Computed values

r²SCAN+rVV10 predicts that Fe substituting for Ir in ScHfIr2 (space group P4/mmm) (1 in 16) has a near-Fermi-level density of states (DOS, window half-width ≈ 0.4 eV) of 0.430 states/eV per atom. r2SCAN gives Ca4BiTe2Br(100) surface (space group I4/mmm) (6.3 Å thin film) a surface energy σ of 0.33 J/m^2. MS-PBEl predicts that a sheet of TiSTe (space group R-3m) (1 layer) has a near-Fermi-level density of states (DOS, window half-width ≈ 0.2 eV) of 0.437 states/eV per atom. SevenNet-0+D3(BJ) (machine-learned potential) gives In2Ga2S3Se (space group Cm) a compression modulus of 32 GPa. r²SCAN+SOC predicts that a neutral Cu-on-Y antisite in Y3NiCu2Al3 (space group P31m) (27-atom cell, from the pure elements) (remark: doubtful: it includes the strain energy of another functional's geometry) has a formation enthalpy of 2.42 eV. HSE06 gives Mg4Co(001) surface (space group C2/c) (3.9 Å thin film) a theoretical electronic band gap of 0.00 eV. r²SCAN+rVV10 predicts that a H_O center (site 1 of 3) in silica (space group Ama2) (site fraction 1/32) has a net spin magnetic moment per cell of 1 Bohr magnetons and a largest on-site spin moment of 0.097 Bohr magnetons. PBEsol predicts that a Ga_Au center in In2Au2Sn (space group P-3m1) (site fraction 1/12) has a near-Fermi-level density of states (DOS, window half-width ≈ 0.4 eV) of 0.410 states/eV per atom.